Calculated properties

BaNiS2 (P4/nmm, No. 129), +2% uniaxial strain along [001], other dimensions held by WC => density of electronic states g(E) within roughly 0.2 eV on either side of the Fermi level 0.492 states/eV per atom, ΔE vs. the undeformed cell 3.336 meV atom⁻¹, σ (uniaxial, tension positive) 2.295 GPa